First-principles data

WS2, P substituting for S in a sheet, 1 in 24
functional: DFT (PBE)
remark: doubtful
work function: 5.74 eV

AlB₂P₂As(010) (space group Imm2), film thickness 6.9 Å
functional: DFT (PBE)
remark: doubtful: it includes the strain energy of another functional's geometry
surface energy: 0.93 J/m2